PBEsol run on Co4Ru5 (I4/mmm), +1% axial strain in the [110] direction finished: volume per atom = 12.0 Å^3/atom
rVV10 run on NiTa2Se6 (C2/m) finished: volume per atom = 22.6 Å^3/atom
PBEsol run on LaAgZn2Si (Imm2) finished: volume per atom = 19.0 Å^3/atom
PBEsol run on copper germanide (Pm-3m), at 9 GPa finished: volume per atom = 11.6 Å^3/atom